Simulation summary

compound & symmetry & case & theory & remark & result \\
\hline
SnMoSi & P3$_2$12, No. 153 & - & rev-vdW-DF2 & - & theoretical energy of the lowest unoccupied state relative to the highest occupied state 0.152 eV \\
Au$_2$ClBr & I4$_1$md, No. 109 & neutral gold antisite on the chlorine site (Au$_{\mathrm{Cl}}$), -2.4% biaxial strain in the (001) plane, 32-atom supercell & PBE & - & average nearest-neighbor outward relaxation at the defect site -0.262 Å; greatest distance moved by any host atom 1.056 Å \\
FeCrB$_4$ & P$\bar{6}$m2, No. 187 & neutral chromium antisite on the iron site (Cr$_{\mathrm{Fe}}$), 24-site supercell & r2SCAN+rVV10 & doubtful: the k-mesh, or the interpolation on it, may be too coarse & electron spin polarization in an energy window around E$_F$ 3.42 %; cell spin magnetic moment 3.098 μ_B; maximum site-projected spin moment 0.654 μ_B \\
CsRb3Cl4 & Im-3m & - & MACE-MPA-0 (machine-learned potential) & - & bulk modulus 16 GPa \\
SnTiO$_4$ & I$\bar{4}$m2, No. 119 & - & r2SCAN & - & volume per atom 12.6 Å³/atom \\
Bi4Sb2STe8 & C2/m & sheet, 1 layer & rVV10 & - & energy of cleavage 0.41 J m⁻² \\
AlGaTi$_2$ & Pmmm, No. 47 & - & PBE & - & bulk modulus 117 GPa \\
MnP-type palladium monogermanide & - & (010)-oriented surface, film 7.0 angstroms in thickness & PBEsol & - & surface energy σ 1.35 J m⁻² \\